DFT results

Within PET-MAD-S 1.6+D3(BJ) (machine-learned potential), ZnCdGeSe4 (I-4, tetragonal) (uniaxial [100] strain of +1.2%) is found to have an average volume per atom of 25.1 Å³/atom.
Al2InAs2Sb (P3m1, trigonal) was studied in PBEsol+D3, where its average volume per atom equals 26.5 Å³/atom.